Simulation summary

[DD-RSH-CAM] 2H-WSe2 [P63/mmc, hexagonal], Sc_W: d_NN(Sc–Se) at q = 0 = 2.59 Å, displacement of Sc from the lattice site in charge state 0 = 0.02 Å, d_NN(Sc–Se) at q = -1 = 2.59 Å, displacement of Sc from the lattice site in charge state -1 = 0.01 Å, d_NN(Sc–Se) at q = -2 = 2.60 Å, displacement of Sc from the lattice site in charge state -2 = 0.01 Å